First-principles data

hybrid DFT (HSE06) gives Ni4Au3 (space group I4/mmm) (no spin) a N(E) within ~0.4 eV of EF of 0.471 states/eV per atom.

DFT (r2SCAN) gives monoclinic Bi₂Sn₈AsP₃ (space group Pm) a N(E) within ~0.4 eV of EF of 0.350 states/eV per atom.

HSE06+D3(BJ) predicts that orthorhombic AsO₂ (space group Pmna) (at 1.5 GPa) has a N(E) within ~0.4 eV of EF of 0.011 states/eV per atom.

HISS predicts that tetragonal In₃Y₆O₂ (space group I4/mmm) (under biaxial strain of +2.4% in the (001) plane, other dimensions fixed) has a N(E) within ~0.4 eV of EF of 0.348 states/eV per atom, an elastic strain energy of 13.06 meV per atom and an average in-plane stress (tensile positive) of 3.508 GPa.